Computed values

Crystal, Space group, System, Theory, Result
RuGe, "Pnma, #62", at the lattice parameters of NiGe, r2SCAN, average nearest-neighbor distance 2.401 Å; mean bond length between the Ru site and its 10 nearest neighbours 2.565 Å
RbIrSe2, "R3m, #160", at the lattice parameters of KIrSe2, r2SCAN, average nearest-neighbor distance 2.700 Å; mean bond length between the Rb site and its 16 nearest neighbours 3.686 Å
Cs3TaS4, "I-43m, #217", at the lattice parameters of Tl3TaS4, r2SCAN, average nearest-neighbor distance 2.602 Å; mean bond length between the Cs site and its 4 nearest neighbours 3.163 Å
KRhSe2, "R3m, #160", "under biaxial strain of +3% in the (0001) plane, other dimensions fixed", HSE06, average nearest-neighbor distance 2.744 Å; shortest bond length from Se to its first coordination sphere 2.555 Å; maximum first-shell bond length around selenium 2.559 Å
In2Ga4P3Sb3, P3m1, on the lattice of In2Ga4As3Sb3, r2SCAN, average nearest-neighbor distance 2.517 Å; mean bond length between the P site and its 4 nearest neighbours 2.549 Å
BaCa3Ge8, "R32, #155", at the lattice parameters of BaCa3Si8, r2SCAN, average nearest-neighbor distance 2.626 Å; mean bond length between the Ge site and its 3 nearest neighbours 2.415 Å
RbSbO2, "C2/c, #15", at the lattice parameters of CsSbO2, r2SCAN, average nearest-neighbor distance 2.222 Å; mean bond length between the Rb site and its 6 nearest neighbours 3.209 Å
Ga4Se3S, P63mc, "+2.4% biaxial strain in the (0001) plane, other dimensions held", r²SCAN+D3(BJ), average nearest-neighbor distance 2.440 Å; shortest bond length from Ga to its first coordination sphere 2.398 Å; maximum first-shell bond length around gallium 2.472 Å
SrMnSn, P4/nmm, on the lattice of BaMnSn, r²SCAN+rVV10, average nearest-neighbor distance 3.100 Å; mean bond length between the Sr site and its 8 nearest neighbours 3.502 Å
ZnTi5, P-6m2, on the lattice of MgTi5, r2SCAN, average nearest-neighbor distance 2.889 Å; mean bond length between the Zn site and its 12 nearest neighbours 2.948 Å
Ba2H3Br, "P-3m1, #164", shear strain of +3% between the [11-20] and [1-100] directions, r2SCAN, average nearest-neighbor distance 2.757 Å; shortest bond length from Ba to its first coordination sphere 2.583 Å; maximum first-shell bond length around barium 3.027 Å
MnFe2Co3, "P4/mmm, #123", "under biaxial strain of +2.4% in the (110) plane, other dimensions fixed", r2SCAN, average nearest-neighbor distance 2.460 Å; shortest bond length from Co to its first coordination sphere 2.436 Å; maximum first-shell bond length around cobalt 3.095 Å
AgCuBr6, "R-3, #148", -, r2SCAN, average nearest-neighbor distance 2.508 Å; a-axis lattice constant 6.649 Å; unit-cell parameter c 16.92 Å; mean bond length between the Br site and its 2 nearest neighbours 2.566 Å
NiSn, P21/m, on the lattice of CuSn, PBEsol, average nearest-neighbor distance 2.572 Å; mean bond length between the Ni site and its 9 nearest neighbours 2.714 Å
Sr2MgS3, "P-3m1, #164", at the lattice parameters of Ca2MgS3, r2SCAN, average nearest-neighbor distance 2.733 Å; mean bond length between the Sr site and its 6 nearest neighbours 2.855 Å
ZrAg5Ga, "P4/mmm, #123", at the lattice parameters of ZrPd5Ga, r2SCAN, average nearest-neighbor distance 2.593 Å; mean first-shell distance at the Ag site 2.800 Å